DFT results

PBEsol predicts that the solute Ru on the (111) surface of Cu (Fm-3m) (unreconstructed, with the B step (close-packed, with a triangular microfacet), on the vicinal (332) surface with terraces 11.7 Å wide, one Ru per 7.6 Å of step, with Ru in place of a top-layer Cu atom at the step's foot) has a magnetic moment on the Ru atom of 0.0 μ_B.